## normal Si–Si bond plus one extra S atom near the interface of SiO₂ with Si₀.₅Ge₀.₅(001) pseudomorphically strained to Si, 1.6 Å into the Si0.5Ge0.5 from interface 1
HSE06 results
remark: one site in one model; shallow levels aren't counted
stable charge across the gap of Si0.5Ge0.5: 0.00 e